DFT results

Formula & System & Method & Remark & Result \\
\hline
H-covered Si(100)-(2×1) at 1 ML (one H per dimer atom) & reaction Si-H* + Mo(NtBu)2(NMe2)2 → Si-Mo(NtBu)2(NMe2)* + HNMe2 (ligand exchange on a hydrogen-ended surface), 1.18 nm² cell & r2SCAN+rVV10 & - & ZPE shift of the initial-state adsorption energy (before reaction) 0.01 eV; zero-point correction to ΔE_rxn, from the separated reactants to the separated products 0.09 eV \\
hydroxyl-terminated hexagonal La2O3(0001) with a surface OH density of 10.0 nm⁻² & reaction O-H* + Ta(NtBu)(NEt2)3 → O-Ta(NtBu)(NEt2)2* + HNEt2 (first ligand exchange), 1.20 nm² cell & r2SCAN+rVV10 & - & ZPE shift of the initial-state adsorption energy (before reaction) 0.01 eV; zero-point correction to ΔE_rxn, from the separated reactants to the separated products 0.04 eV \\
amorphous HfO2 with an OH coverage of 6.7 nm⁻² & etch step HBr(g) → Br (held as an anion, near the surface but with no covalent bond to it) + H (on 1 O) (HBr splitting its H-Br bond, starting over Hf and O), 1.19 nm² cell & r2SCAN+rVV10 & one patch of a glass that a learned potential made & zero-point energy change upon adsorption prior to reaction 0.04 eV; ΔE_ZPE for the reaction, from isolated reactants to product 0.14 eV \\
Si0.5Ge0.5(100)-(2×1), with one H on each dimer atom & etch step (*Ge)2(*SiH)GeH + H2O2(g) → (*Ge)(*SiH)GeH(OH) + *Ge(OH) (H2O2 breaking the Ge-Ge back bond), 1.22 nm² cell & r2SCAN+rVV10 & one random arrangement of the alloy & zero-point energy change upon adsorption prior to reaction 0.03 eV \\
amorphous SiO2 surface bearing 1.4 free OH groups per square nanometer & etch step (*O)3Si(OH) + HCl(g) → (*O)3SiCl + H2O(g) (HCl replacing OH), at the Si that starts bonded to O at 1.62, O at 1.64, O at 1.64 and O at 1.66 Å, whose 1.62 Å bond breaks, 1.45 nm² cell & r2SCAN+rVV10 & one patch of a glass that a learned potential made; one site of one small amorphous model; the surface is metastable, as it has a lower form & zero-point energy term in the adsorption energy of the pre-reaction complex 0.06 eV \\
hydroxylated monoclinic ZrO2(001), with 7.5 bridging OH per nm² & reaction O-H* + Zr(NEtMe)4 → O-Zr(NEtMe)3* + HNEtMe (first ligand exchange), 1.07 nm² cell & r2SCAN+rVV10 & - & ZPE shift of the initial-state adsorption energy (before reaction) 0.01 eV; zero-point correction to ΔE_rxn, from the separated reactants to the separated products 0.04 eV \\
hydroxylated α-Al2O3(0001) surface (15.3 bridging OH nm⁻²) & reaction O-H* + B2H6 → O-B2H5* + H2 (first ligand exchange), 1.37 nm² cell & r2SCAN+rVV10 & - & ZPE shift of the initial-state adsorption energy (before reaction) 0.05 eV \\
clean amorphous InGaZnO4 surface & reaction H2S → SH* + H* (dissociative adsorption), 1.16 nm² cell & r2SCAN+rVV10 & one patch of a glass that a learned potential made & ZPE(adsorbed pre-reaction complex) − ZPE(separated reactants) 0.07 eV; zero-point correction to the reaction energy (from the separated reactants to the product) 0.13 eV \\
fluorinated wurtzite ZnO(10-10) with 11.9 F/nm² & ligand transfer F* + BCl3 → Cl* + BFCl2, which hands Cl to a top Zn atom (originally bonded to 4 F and 1 O), 1.34 nm² cell & r2SCAN+rVV10 & the surface is metastable, as it has a lower form & zero-point energy change upon adsorption prior to reaction 0.03 eV; change in zero-point energy from the separated reactants to the separated products 0.02 eV \\
Ge(111) surface with Cl termination & reaction SiH2(g) + Cl* → SiH2Cl* (insertion in a surface bond) at a surface Ge atom, 1.25 nm² cell & r2SCAN+rVV10 & a structure isn't fully relaxed & ZPE shift of the initial-state adsorption energy (before reaction) 0.09 eV \\
β-Si3N4(0001) surface with 6.0 NH2/nm² and 6.0 NH/nm² & reaction N-SiH3* + NH2 → N-SiH2* + NH3 (hydrogen abstraction by a radical; following N-H* + SiH3(NiPr2) → N-SiH3* + HNiPr2; the grafted Si is bonded to one NH of the surface), 1.50 nm² cell & r2SCAN+rVV10 & no other adsorption site was searched & ZPE(adsorbed pre-reaction complex) − ZPE(separated reactants) 0.05 eV \\
clean GaN(0001)-2×2 with Ga adatoms & reaction AlCl3(g) → AlCl2* + Cl* (dissociative adsorption; AlCl2 goes to the Ga adatom and Cl to the Ga rest atom) at an adatom and the nearest rest atom (bare Ga and bare Ga), 1.05 nm² cell & r2SCAN+rVV10 & - & ZPE shift of the initial-state adsorption energy (before reaction) 0.03 eV \\
otherwise hydrogen-covered (0001) face of 4H-SiC with bilayer steps & reaction SiHCl3(g) → SiCl3* + H* (dissociative adsorption) at two neighbouring atoms of a step's edge (bare C and bare C), 2.62 nm² cell & r2SCAN+rVV10 & - & ZPE shift of the initial-state adsorption energy (before reaction) 0.01 eV; change in zero-point energy from the separated reactants to the product 0.13 eV \\